Calculated properties

tellurium (#221) | r2SCAN+rVV10 | average Te Bader charge: 0.00 e
CsNaGe2 (P21/c) | r²SCAN | average Cs Bader charge: 0.71 e | average Na Bader charge: 0.81 e | average Ge Bader charge: -0.76 e
Cs5H3Br2 (C2/m) | r2SCAN+rVV10 | average Cs Bader charge: 0.79 e | average H Bader charge: -0.76 e | average Br Bader charge: -0.84 e
Y₂RuAl₃ (#166) | r²SCAN | average Y Bader charge: 1.49 e | average Ru Bader charge: -2.51 e | average Al Bader charge: -0.15 e
AgZnF₃ (#127) | r²SCAN | average Ag Bader charge: 0.80 e | average Zn Bader charge: 1.52 e | average F Bader charge: -0.77 e
La2Y5 (C2/c) | r²SCAN | average La Bader charge: -0.04 e | average Y Bader charge: 0.02 e
Ca2LaNi2 (C2/c) | r²SCAN | average Ca Bader charge: 1.09 e | average La Bader charge: 0.98 e | average Ni Bader charge: -1.44 e
barite-type CaSO4 (Pnma) | r²SCAN | average Ca Bader charge: 1.72 e | average S Bader charge: 4.10 e | average O Bader charge: -1.45 e
GaCr3VTe8 (R3m) | r2SCAN+rVV10 | average Ga Bader charge: 0.65 e | average Cr Bader charge: 0.99 e | average V Bader charge: 1.15 e | average Te Bader charge: -0.59 e
K5BiO5 (C2) | r²SCAN | average K Bader charge: 0.82 e | average Bi Bader charge: 2.34 e | average O Bader charge: -1.28 e
Ca₂MgNi₃Ge₄ (#115) | r²SCAN | average Ca Bader charge: 1.39 e | average Mg Bader charge: 1.55 e | average Ni Bader charge: -0.51 e | average Ge Bader charge: -0.70 e
BaNiO2 (Cmcm) | r2SCAN+U | average Ba Bader charge: 1.57 e | average Ni Bader charge: 0.86 e | average O Bader charge: -1.22 e
C₃₄H₁₈O₂ (#5) | r2SCAN+rVV10 | average C Bader charge: 0.03 e | average H Bader charge: 0.07 e | average O Bader charge: -1.19 e
Sc₃MgN (#221) | r²SCAN | average Sc Bader charge: 0.98 e | average Mg Bader charge: -0.83 e | average N Bader charge: -2.11 e
Ag₅AsSe₆ (#12) | r²SCAN | average Ag Bader charge: 0.41 e | average As Bader charge: 0.62 e | average Se Bader charge: -0.45 e
lutetium monosilicide (#63) | r²SCAN | average Lu Bader charge: 1.46 e | average Si Bader charge: -1.46 e
Rh₄Sn₃As (#6) | r²SCAN | average Rh Bader charge: -0.52 e | average Sn Bader charge: 0.68 e | average As Bader charge: 0.04 e
Cs3Ca4F12 (Im-3m) | r²SCAN | average Cs Bader charge: 0.91 e | average Ca Bader charge: 1.68 e | average F Bader charge: -0.79 e
Y₂Ni₃Zn (#69) | r²SCAN | average Y Bader charge: 1.69 e | average Ni Bader charge: -0.94 e | average Zn Bader charge: -0.56 e
Al5C3N (P63mc) | r²SCAN | average Al Bader charge: 2.40 e | average C Bader charge: -3.17 e | average N Bader charge: -2.48 e
GdAl₃C₃ (#194) | r²SCAN | average Gd Bader charge: 1.68 e | average Al Bader charge: 2.33 e | average C Bader charge: -2.90 e
LaMnRuC₂ (#119) | r²SCAN | average La Bader charge: 1.53 e | average Mn Bader charge: 0.88 e | average Ru Bader charge: 0.20 e | average C Bader charge: -1.31 e
DyGa₆ (#125) | r²SCAN | average Dy Bader charge: 1.49 e | average Ga Bader charge: -0.25 e
InCr₂F₆ (#5) | r2SCAN+U | average In Bader charge: 0.99 e | average Cr Bader charge: 1.82 e | average F Bader charge: -0.77 e
Hf₂Ni₄ZnIn (#164) | r²SCAN | average Hf Bader charge: 1.65 e | average Ni Bader charge: -0.85 e | average Zn Bader charge: 0.01 e | average In Bader charge: 0.08 e
Ba₂Pt (#164) | r2SCAN+rVV10 | average Ba Bader charge: 0.86 e | average Pt Bader charge: -1.72 e
PdSn₄ (#68) | r²SCAN | average Pd Bader charge: -0.83 e | average Sn Bader charge: 0.21 e
NiPtZn₂ (#59) | r²SCAN | average Ni Bader charge: 0.01 e | average Pt Bader charge: -0.99 e | average Zn Bader charge: 0.49 e
Cs₃Pb₂Cl₇ (#139) | r2SCAN+rVV10 | average Cs Bader charge: 0.89 e | average Pb Bader charge: 1.31 e | average Cl Bader charge: -0.75 e
GdCr3(BO3)4 (R32) | r2SCAN+U | average Gd Bader charge: 2.26 e | average Cr Bader charge: 1.96 e | average B Bader charge: 2.43 e | average O Bader charge: -1.49 e
Sr2Pd4GaSi3 (P-4m2) | r²SCAN | average Sr Bader charge: 1.40 e | average Pd Bader charge: -0.91 e | average Ga Bader charge: 0.30 e | average Si Bader charge: 0.18 e
C₂H₆OS (#14) | r2SCAN+rVV10 | average C Bader charge: -0.23 e | average H Bader charge: 0.09 e | average O Bader charge: -1.35 e | average S Bader charge: 1.28 e